| Formula | Case | Theory | Remark | Result |
|---|---|---|---|---|
| Sb(OEt)3 adsorbed on α-cristobalite SiO2(101) with 4.9 single silanols per nm² | non-dissociative adsorption, θ = 0.61 nm⁻² | r2SCAN+rVV10 | - | surface deformation energy 0.27 eV; adsorbate contribution to the deformation energy 0.18 eV; interaction energy between the distorted adsorbate and distorted surface -1.74 eV; ΔE_c,nl on adsorption (nonlocal dispersion term) -0.50 eV |
| acetic acid adsorbed on hydroxylated monoclinic HfO2(001), with 7.6 bridging OH per nm² | non-dissociative adsorption, θ = 0.95 nm⁻² | r2SCAN+rVV10 | at best metastable, as a reacted form is lower in r2SCAN+rVV10 | surface deformation energy 0.38 eV; adsorbate contribution to the deformation energy 0.21 eV; interaction energy between the distorted adsorbate and distorted surface -1.98 eV; ΔE_c,nl on adsorption (nonlocal dispersion term) -0.27 eV |
| adsorbed O3 on a fluorinated α-Al2O3 (0001) surface carrying 15.3 bridging F atoms per nm² | non-dissociative adsorption, θ = 0.73 nm⁻² | r2SCAN+rVV10 | - | surface deformation energy 0.00 eV; adsorbate contribution to the deformation energy 0.00 eV; interaction energy between the distorted adsorbate and distorted surface -0.21 eV; ΔE_c,nl on adsorption (nonlocal dispersion term) -0.13 eV; zero-point energy change upon adsorption (ΔZPE) 0.02 eV; highest-frequency harmonic mode of the adsorbate 1242 cm^-1 |